r²SCAN gives Ba3Fe3TaSi2O14 (space group P321) a density of 5.17 g/cm³, an energy above competing phases of 0 meV/atom and a cohesive energy of 6.09 eV/atom.

r2SCAN+rVV10 gives InGaSe3 (space group P61) a density-of-states mass of the electrons of 0.17 mₑ, a density-of-states mass of the holes of 4.44 mₑ, an electrons' least distance to the next band, among the states near their edge of 0.31 eV, an electron mass in the lightest direction of 0.17 mₑ, an electron mass in the heaviest direction of 0.19 mₑ and a distance from the electrons' edge to the other spin's of 0.00 eV.